First-principles data

anti-CdI2-type Ta₂C; HSE; density of states within about 0.4 eV of the Fermi level: 0.204 states/eV per atom
potassium lithium bromide KLiBr₂ in Cmcm, neutral Li vacancy (V_{Li}), 32-atom supercell; rev-vdW-DF2 (remark: doubtful); net spin moment of the cell: 0.499 μB; largest spin moment on one atom: 0.099 μB
KCaBrI₂ in P2₁/m, (1 0 0) face, 17.5 Å thick; GGA-PBEsol; electron affinity: 2.60 eV
Sr6GeN2 in C2/m, (010) surface, 7.9 Å film; r²SCAN+D3(BJ); density of states within about 0.2 eV of the Fermi level: 0.526 states/eV per atom
CaNi₄Sn₂ intermetallic in I4/mcm, substitutional Fe on the Ni site (Fe_{Ni}), 1 out of 16; r²SCAN (remark: doubtful); substitution energy: 0.76 eV
Y₃In₃Se₂S₄ in P1; r²SCAN; long-wavelength refractive index (mean over directions): 2.698
Pb₄SnSeTe₄ in R-3m; vdW-DF3-opt2; calculated smallest direct gap: 0.514 eV
calcium tin oxide CaSn₂O₃ in Pnma, two-dimensional crystal, layer count 1; rVV10; cleavage energy: 0.41 J/m²
RhZnSn intermetallic in F-43m; PET-OMAD-S (machine-learned potential); bulk modulus: 110 GPa
FeSb₂O₆ in P4₂/mnm, (1 0 0) face, 7.0 Å thick; N12; density of states within about 0.2 eV of the Fermi level: 0.206 states/eV per atom; largest spin moment on one atom: 3.591 μB
Cd3ZnS3Se in Amm2, Hg substituting for Cd (next to 2 S and 2 Se), 1 in 12; r²SCAN; lattice constant a: 4.100 Å; lattice constant b: 8.251 Å; lattice constant c: 11.67 Å; mean distance from the doped site to its 4 nearest neighbours: 2.580 Å; change in volume per atom: 0.151 %
cesium indium bromide CsInBr₃ in R-3, (10-10) face, 4.7 Å thick; GGA-PBEsol; surface energy: 0.13 J/m²
Mg₃Zn₅S₅Te₃ in P3m1, substitutional Sb on the Zn site (Sb_{Zn}) (site 5 of 5), 1 out of 15; WC (remark: doubtful: it includes the strain energy of another functional's geometry); substitution energy: 2.01 eV
Ga₄SiGeSe₂ in I-4; r²SCAN; density: 4.759 g/cm³; mean distance to the nearest neighbour: 2.434 Å; lattice constant a: 5.704 Å; lattice constant c: 11.53 Å; mean distance from Ge to its 4 nearest neighbours: 2.417 Å; mean distance from Si to its 4 nearest neighbours: 2.387 Å
Sc₃Au₂Cu intermetallic in P-3m1, substitutional Hf on the Sc site (Hf_{Sc}) (next to 4 Au and 4 Cu), 16.7% Hf substitution; WC; density of states within about 0.4 eV of the Fermi level: 0.889 states/eV per atom
Sr2SnO4 in P42/ncm, Cd substituting for Sr, 1 in 8; WC; substitution energy: 4.33 eV
manganese nickel sulfide MnNi₂S₆ in C2/m; r²SCAN+rVV10; largest spin moment on one atom: 3.037 μB
Ta₂Fe₃Ga intermetallic in P6₃/mmc, (10-10) face, 12.5 Å thick; r²SCAN; net moment: 1.02 μB per atom
magnesium platinum palladium germanide Mg₄PtPdGe₂ in P-6m2, (11-20) face, 8.8 Å thick; r²SCAN; mean distance to the nearest neighbour: 2.627 Å; distance between the film's outermost nuclei: 6.986 Å; shortest distance between two atoms: 2.412 Å
HgO in C2/c; HSE06+D3(BJ); calculated band gap: 2.29 eV [experiment: HgO (montroydite, Pnma): band gap 1.9 eV]
indium gallium aluminum nitride In₂Ga₃Al₂N₇ in Cm; GGA-PBEsol; energy of formation: -0.62 eV per atom
pyrite-type FeTe₂ in Pa-3, (0 0 1) face, 12.4 Å thick; GGA-PBEsol; electron affinity: 4.60 eV
Rb₂CN₂ in C2/m, neutral Rb vacancy (V_{Rb}), 35 atoms per supercell, pure elements as reference; optB88-vdW (remark: doubtful: it includes the strain energy of another functional's geometry); defect formation energy: 3.02 eV
As₃Se₂SCl₃ in R3; MACE-MPA-0+D3(BJ) (machine-learned potential); energy of formation: -0.45 eV per atom